DFT results

Crystal; System; Method; Remark; Result
reaction Ru(Me-amd)2(CO)2* → Ru(Me-amd)2(CO)* + CO* on Ru(10-15) precovered with 11.8 H per nm²; 1.69 nm² cell, Me-amd: N,N'-dimethylacetamidinate; rev-vdW-DF2; "this method missed its lab check on clean surfaces' barriers; an adsorbed state may be short-lived; DFT didn't follow the whole path"; intrinsic activation energy of the surface step, from the adsorbed reactant 0.45 eV
the reaction CH3N* → CH2N* + H* on Co/Si-terminated CoSi2(110); -; optB88-vdW//rev-vdW-DF2; the same calculation in rev-vdW-DF2 missed its lab check; intrinsic activation energy of the surface step, from the adsorbed reactant 1.26 eV
the reaction CH3CH(CH3)O* → CH3CH(CH2)O* + H* on Si/Ti-terminated C54-TiSi2(131) (axes a < b < c); -; optB88-vdW//rev-vdW-DF2; the same calculation in rev-vdW-DF2 missed its lab check; intrinsic activation energy of the surface step, from the adsorbed reactant 1.37 eV
reaction MoH2Cp2* → MoH2(Cp)* + (Cp)* on Mo/Si-terminated tetragonal MoSi2(110); -; RPBE//rev-vdW-DF2; -; "intrinsic activation energy of the surface step, from the adsorbed reactant 0.21 eV; transition-state level on the energy profile, with the gas-phase reactant as zero -0.58 eV"
the reaction SiH3CH3* → CH3* + SiH3* on Ni/Si-terminated NiSi(111) precovered with 2.6 Si per nm²; 1.16 nm² cell; optB88-vdW//rev-vdW-DF2; the same calculation in rev-vdW-DF2 missed its lab check on clean surfaces' barriers; "intrinsic activation energy of the surface step, from the adsorbed reactant 1.56 eV; reverse reaction barrier with respect to separately adsorbed products 2.30 eV; transition-state level on the energy profile, with the gas-phase reactant as zero 1.17 eV"
the reaction CH3CH(CH3)OH* → CH3CH(CH2)OH* + H* on Ir(111) precovered with 2.9 CH2CHCH2 per nm²; 1.03 nm² cell; rev-vdW-DF2; "this method missed its lab check on clean surfaces' barriers; the layer rearranges into a higher form than its reference, and a lower one may exist"; "intrinsic activation energy of the surface step, from the adsorbed reactant 0.86 eV; coverage-induced shift of the transition-state energy from its clean-surface value, both relative to the gas phase 0.47 eV"
reaction SiH3CH3* → CH3* + SiH3* on Ru/Si-terminated CsCl-type RuSi(110) precovered with 6.2 CO per nm²; 0.97 nm² cell; RPBE//rev-vdW-DF2; "it may split as it lands; the surface itself rearranges"; intrinsic activation energy of the surface step, from the adsorbed reactant 1.68 eV
cleavage of AlCl4* into AlCl3* and Cl* on Al/Cu-terminated η2-CuAl(001) (setting with b shortest and a longest); -; RPBE//rev-vdW-DF2; -; intrinsic activation energy of the surface step, from the adsorbed reactant 0.01 eV
the reaction Rh(acac)(cod)* → Rh(CH3C(O)CHC(CH2)O)(cod)* + H* on Rh(211) precovered with 7.3 CO per nm²; 1.78 nm² cell, acac: acetylacetonate, cod: 1,5-cyclooctadiene; rev-vdW-DF2; "this method missed its lab check on clean surfaces' barriers; the barrier may be too high, as the path starts above the reactants' lowest state"; "intrinsic activation energy of the surface step, from the adsorbed reactant 0.75 eV; transition-state level on the energy profile, with the gas-phase reactant as zero -1.28 eV; coverage-induced shift of the transition-state energy from its clean-surface value, both relative to the gas phase 1.83 eV"
the reaction Si3H8* → SiH3SiHSiH3* + H* on Si-terminated NbSi2(10-12) precovered with 16.3 F per nm²; 1.53 nm² cell; optB88-vdW//rev-vdW-DF2; "the same calculation in rev-vdW-DF2 missed its lab check on clean surfaces' barriers; the surface itself rearranges; the layer rearranges into a lower form than its reference; it may split as it lands; the layer has a lower arrangement that the search missed; counts from the reactant's rearranged layer; may include a further rebuilding of the surface"; intrinsic activation energy of the surface step, from the adsorbed reactant 1.11 eV
H transfer to the surface (Ni(CH2CHCH2)2* → Ni(CH2CHCH2)(CH2CHCH)* + H*) on the Si-terminated NiSi2(111) slab with a preadsorbed Ni layer of 15.6 atoms nm⁻²; 1.15 nm² cell; RPBE//rev-vdW-DF2; "an adsorbed state may be short-lived; the barrier may be too low, as DFT didn't follow the whole path"; intrinsic activation energy of the surface step, from the adsorbed reactant 0.59 eV
SiOC(CH3)(CHC(CH3)(O))(a) fragmentation to acac(a) + Si(a) on (111)-oriented platinum; acac: acetylacetonate; r2SCAN+rVV10//rev-vdW-DF2; the same calculation in rev-vdW-DF2 missed its lab check; intrinsic activation energy of the surface step, from the adsorbed reactant 1.18 eV
loss of one H atom from adsorbed H2O to the Mo(321) surface, leaving OH* and H*, at a C6H6 precoverage of 1.2 per nm²; 1.67 nm² cell; RPBE//rev-vdW-DF2; -; "intrinsic activation energy of the surface step, from the adsorbed reactant 0.64 eV; reverse reaction barrier with respect to separately adsorbed products 2.13 eV"
CH3O* → HCHO* + H* on Hf/N-terminated HfN(100); -; optB88-vdW//rev-vdW-DF2; the same calculation in rev-vdW-DF2 missed its lab check; intrinsic activation energy of the surface step, from the adsorbed reactant 1.39 eV
dissociation of adsorbed WO2Cl2 into adsorbed WO2Cl and Cl on I-covered, Si-terminated tetragonal WSi2(112) (5.6 I nm⁻²); 1.24 nm² cell; r2SCAN+rVV10//rev-vdW-DF2; "the same calculation in rev-vdW-DF2 missed its lab check on clean surfaces' barriers; the surface itself rearranges; the layer rearranges into a lower form than its reference; an adsorbed state may be short-lived; the saddle has no imaginary mode on a rigid slab; counts from the reactant's rearranged layer; the top may be too high, as its layer is in a higher form than the reactant's; may include a further rebuilding of the surface"; intrinsic activation energy of the surface step, from the adsorbed reactant 0.55 eV
CoH(PF3)4* → Co(PF3)4* + H* on Co-precovered Co/Si-terminated CoSi(100) (20.5 Co/nm²); 1.56 nm² cell; optB88-vdW//rev-vdW-DF2; "the same calculation in rev-vdW-DF2 missed its lab check on clean surfaces' barriers; it may split as it lands"; intrinsic activation energy of the surface step, from the adsorbed reactant 0.26 eV
dissociation of adsorbed CHCHCC into adsorbed C2H2 and C2 on the Al-terminated Ni2Al3(10-11) surface; -; RPBE//rev-vdW-DF2; -; intrinsic activation energy of the surface step, from the adsorbed reactant 1.28 eV
reaction Al(CH3)2Cl* → Al(CH3)2* + Cl* on Al-terminated θ-CuAl2(001) precovered with 2.2 hfac per nm²; 1.83 nm² cell, hfac: hexafluoroacetylacetonate; RPBE//rev-vdW-DF2; "the layer rearranges into a lower form than its reference; the layer has a lower arrangement that the search missed; the surface itself rearranges; counts from the reactant's rearranged layer; the top may be too high, as its layer is in a higher form than the reactant's; the search may have missed a lower arrangement of the layer; the reactant is unbound in this method, so this means little"; intrinsic activation energy of the surface step, from the adsorbed reactant 0.81 eV
reaction Ta(HN(CH3)2)(N(CH3)2)4(NH)* → Ta(N(CH3)2)4(NH)* + HN(CH3)2* on N-terminated ε-TaN(10-11); -; r2SCAN+rVV10//rev-vdW-DF2; the same calculation in rev-vdW-DF2 missed its lab check; intrinsic activation energy of the surface step, from the adsorbed reactant 0.22 eV
SiCl2F2* → SiClF2* + Cl* on Si/Ti-terminated Ti5Si3(0001); -; r2SCAN+rVV10//rev-vdW-DF2; "the same calculation in rev-vdW-DF2 missed its lab check; run without spin, with rev-vdW-DF2's change with spin added; the program warned about an electronic state; the barrier may be too low, as DFT didn't follow the whole path; it probably has a faster way to split"; "intrinsic activation energy of the surface step, from the adsorbed reactant 0.39 eV; transition-state level on the energy profile, with the gas-phase reactant as zero -1.86 eV"
reaction Ru(CH3C(O)CHC(CH2)O)(acac)* → Ru(acac)* + CH3C(O)CHC(CH2)O* on Al/Ru-terminated RuAl(110); acac: acetylacetonate; r2SCAN+rVV10//rev-vdW-DF2; "the same calculation in rev-vdW-DF2 missed its lab check; DFT didn't follow the whole path; the slab's lower magnetic state isn't used"; intrinsic activation energy of the surface step, from the adsorbed reactant 1.46 eV
the reaction CH3CNCH3* → CH3N* + CH3C* on Al-terminated NiAl(100); -; optB88-vdW//rev-vdW-DF2; the same calculation in rev-vdW-DF2 missed its lab check; intrinsic activation energy of the surface step, from the adsorbed reactant 0.85 eV
reaction Al(CH3CH(CH2)CH3)* → Al* + CH3CH(CH2)CH3* on Al-terminated D023-ZrAl3(110); -; optB88-vdW//rev-vdW-DF2; the same calculation in rev-vdW-DF2 missed its lab check; intrinsic activation energy of the surface step, from the adsorbed reactant 0.87 eV
MoCl dissociation (MoCl* → Mo* + Cl*) on Mo3Si(110), Si terminated, at an Si precoverage of 5.9 per nm²; 1.35 nm² cell; r2SCAN+rVV10//rev-vdW-DF2; "the same calculation in rev-vdW-DF2 missed its lab check on clean surfaces' barriers; the surface itself rearranges; the top lies below the separated reactants or products"; "intrinsic activation energy of the surface step, from the adsorbed reactant 0.31 eV; coverage-induced shift of the transition-state energy from its clean-surface value, both relative to the gas phase -0.56 eV"
reaction Ni(CH2CHCH2)(Cp)* → Ni(cyclo[CCHCHCHCH])(CH2CHCH2)* + H* on Ni-terminated δ-Ni2Si(100) (axes b < a < c) precovered with 22.9 Ni per nm²; 1.05 nm² cell; RPBE//rev-vdW-DF2; "an adsorbate's ring lies on the surface, and has nearly left its metal; an adsorbed state may be short-lived; the program warned about an electronic state"; intrinsic activation energy of the surface step, from the adsorbed reactant 0.75 eV
elementary step TaF5* → TaF4* + F* on Al3Ta(110) (Al termination) with C2H5 pre-adsorbed at 2.9 per nm²; 1.4 nm² cell; RPBE//rev-vdW-DF2; -; "intrinsic activation energy of the surface step, from the adsorbed reactant 0.03 eV; reverse reaction barrier with respect to separately adsorbed products 0.23 eV; transition-state level on the energy profile, with the gas-phase reactant as zero -0.62 eV; coverage-induced shift of the transition-state energy from its clean-surface value, both relative to the gas phase 0.19 eV"
decomposition of adsorbed IrCl(CO)3 to adsorbed IrCl(CO)2 and CO over Al/Ir-terminated IrAl(110) with 15.6 preadsorbed iridium atoms per square nanometer; 1.02 nm² cell; r2SCAN+rVV10//rev-vdW-DF2; "the same calculation in rev-vdW-DF2 missed its lab check on clean surfaces' barriers; it may split as it lands; the barrier may be far too high, as the path may not begin at the reactant's lowest pose"; intrinsic activation energy of the surface step, from the adsorbed reactant 0.77 eV